Calculated properties

formula & symmetry & method & bulk modulus [GPa] \\
\hline
Li$_{2}$Mn$_{5}$Si$_{5}$O$_{16}$ & No. 1 & r2SCAN+U & 50 \\
Cr$_{8}$Mo$_{7}$SbF$_{48}$ & No. 148 & r2SCAN+U & 31 \\